Task: estimate the DFT-LDA result for Al2PN in P4/mmm (remark: doubtful: it includes the strain energy of another functional's geometry).
Answer: energy of mixing ΔE_mix (reference states: AlN and AlP, both in space group Fm-3m) 628.1 meV atom⁻¹

Q: What does r2SCAN meta-GGA give for Al4PN3 in Pm-3m, cubic (remark: doubtful: the cell and its end members may not have kept one structure)?
A: The energy of mixing ΔE_mix (reference states: AlN and AlP, both in space group Fm-3m) is 587.5 meV atom⁻¹.

Task: estimate the HSE06 hybrid DFT result for Al4P3N in Pm-3m, cubic (remark: doubtful: it includes the strain energy of another functional's geometry).
Answer: energy of mixing ΔE_mix (reference states: AlN and AlP, both in space group Fm-3m) 418.6 meV atom⁻¹